Simulation summary

bare Mo(110), reaction Mo(cht)(CO)3 → Mo(cht)(CO)2* + CO* (Mo(cht)(CO)3 = tricarbonyl(cycloheptatriene)molybdenum) at a full inhibitor layer of 3-hexyne (bound by hexyne → C6H9* + ½ H2; 3.3 per nm²), 1.54 nm² cell by optB88-vdW//r2SCAN+rVV10 (remark: not checked against measurements; a spectator ligand has slipped on or left its metal; an unconfirmed saddle) → transition-state energy relative to the separated reactants 1.59 eV, barrier height measured from the adsorbed state 2.40 eV, ΔE‡ shift of the TS level by the inhibitor (inhibited − uninhibited, best site on each) 6.24 eV
surface reaction ScCp2Cl(ads) + Al(CH3)2(ads) → ScCp2(ads) + Al(CH3)2Cl(ads) on Al/Sc-terminated Al3Sc(111) by rev-vdW-DF2 (remark: the saddle is only one stage's, and another may be higher; DFT didn't follow the whole path) → breaking Sc-Cl bond distance at the TS 3.96 Å, Cl-Al bond length in the transition state (forming bond) 2.26 Å, magnitude of the imaginary vibrational wavenumber at the saddle point, slab kept rigid 22 cm-1, net charge on the adsorbate at the saddle point (Bader partitioning) -0.17 e, ΔE_ZPE‡ for the forward reaction -0.02 eV
silicon–cobalt neutral-atom pair in isolation, lowest-lying electronic state obtained by scalar-relativistic r2SCAN → HOMO energy at 1.1 Å -3.67 eV, HOMO energy at 1.2 Å -3.94 eV, HOMO energy at 1.3 Å -3.93 eV, HOMO energy at 1.4 Å -3.64 eV, HOMO energy at 1.5 Å -4.48 eV, HOMO energy at 1.6 Å -4.58 eV
anatase TiO2, Cu diffusing interstitially, path: the lowest for long-range travel, charge +2 by r2SCAN (remark: the supercell may bias an open shell's anisotropy; not checked against measurements) → lowest principal value of the migration dipole tensor, P_saddle − ⟨P_ground⟩ with the ground state averaged over its orientations (positive when it dilates the lattice) -5.6 eV, middle principal value of the elastic dipole difference between the transition state and the orientational average of the ground state, positive for expansion 1.4 eV, max. principal value of the migration dipole tensor, transition state minus orientational average of the ground state (> 0 for expansion) 6.9 eV
reaction Ir(Me-amd)(CO)2* + O* → Ir(CH3NC(CH3)NCH2)(CO)2* + OH* on Ir(111), Me-amd: N,N'-dimethylacetamidinate by optB88-vdW//rev-vdW-DF2 (remark: this method puts whole depositions too far uphill) → ΔEr (each adsorbed species calculated separately) 0.04 eV
a-InGaZnO4 cooled at a rate of 270 × 10¹² K/s, O atom (bonded to 2 In, 1 Ga and 1 Zn; 3.25 Å from the defect) at interstitial H (charge -1; as a hydroxyl; nearest metals Zn at 2.5 Å, In at 2.7 Å, Ga at 2.9 Å, In at 3.0 Å and In at 3.0 Å) by LAK on r2SCAN geometries (remark: such values missed their lab check; a learned potential made the glass; it may ionize in a larger cell; metals trap two of the electrons, and in HSE06 such forms are almost never as stable as charge +1) → ¹⁷O quadrupole coupling C_Q (eQV_zz/h) -2.80 MHz
the reaction RuOF4(g) + 1/3 Al(CH3)3(g) → Ru(s) + 1/3 AlF3(g) + CF2O(g) + H2(g) + HF(g) by RPBE//rev-vdW-DF2 (remark: this method missed its lab check, putting depositions too far uphill) → reaction energy (electronic) -3.47 eV, free energy of reaction, ΔGr, at 200 °C and a partial pressure of 1 bar for each gas -4.77 eV, free energy of reaction, ΔGr, at 300 °C and a partial pressure of 1 bar for each gas -5.00 eV, free energy of reaction, ΔGr, at 400 °C and a partial pressure of 1 bar for each gas -5.23 eV
gaseous RuO2I2, name: diiododioxoruthenium by ωB97M-V//ωB97X-D3(BJ) (remark: not checked against measurements; unsure, as CCSD(T) disagrees; probably a little low, as the bonds to iodine come out too short) → electron affinity at the fixed neutral geometry 3.00 eV, vertical detachment energy (VDE) of the anion 3.66 eV